- an O vacancy with added Se near the interface of amorphous SiO2 on amorphous InGaZnO4, 1.3 Å into the amorphous InGaZnO4 from interface 1: TASK (remark: one site in one model; a metastable level in HSE06; the glass itself may hold the carrier; includes a wider rearrangement of the stack; the same calculation in HSE06 missed its lab check) E(+3/+2) − E_V, with E_V of amorphous InGaZnO4 0.23 eV, E(+2/+1) − E_V, with E_V of amorphous InGaZnO4 1.49 eV, E(+1/0) − E_V, with E_V of amorphous InGaZnO4 0.57 eV